Q: What does r2SCAN+U shifted to the HSE06 gap give for KNiAsF6 in P3, No. 143?
A: The static index of refraction (electronic only) is 1.54, the high-frequency dielectric constant is 2.37, the real refractive index (589 nm) is 1.56, the Δn (long-wavelength limit) is 0.066, the birefringence (λ = 589 nm) is 0.072 and the Abbe value is 45.

Task: estimate the r2SCAN meta-GGA result for Sr2Pd6As3 in P-62m, No. 189.
Answer: ε2^inter(3 eV) 10 and ε2^inter(5 eV) 4.4

Q: What does r2SCAN meta-GGA give for LaRhPdIn2 in P4/nmm, No. 129?
A: The formation energy is -0.71 eV per atom.

Task: estimate the r2SCAN+rVV10 result for Tl3Mn2ZrSe6 in C2/m, No. 12.
Answer: magnetic moment at the Mn site 4.26 μB and magnetic moment at the Zr site 0.07 μB

Task: estimate the r2SCAN meta-GGA result for Pt9GaSn2 in P4/mmm, No. 123.
Answer: (ρλ)_max (worst transport axis) 32.5 ×10⁻¹⁶ Ω m²

Q: What does r2SCAN+U give for CaFe2O4 (calcium ferrite) in Pmmn, No. 59?
A: The ⟨V_Bader⟩(Ca) is 12.7 Å³, the ⟨V_Bader⟩(Fe) is 7.6 Å³ and the ⟨V_Bader⟩(O) is 14.4 Å³.

Q: What does r2SCAN meta-GGA give for La4Ru2In5 in P2/m, No. 10?
A: The CIE L* is 80, the a* value is 2, the b* value is 4 and the chroma in the CIE L*a*b* colour space is 5.

Task: estimate the r2SCAN+U result for La3CeO6 in R-3, No. 148.
Answer: ⟨V_Bader⟩(La) 20.3 Å³, ⟨V_Bader⟩(Ce) 18.3 Å³ and ⟨V_Bader⟩(O) 17.2 Å³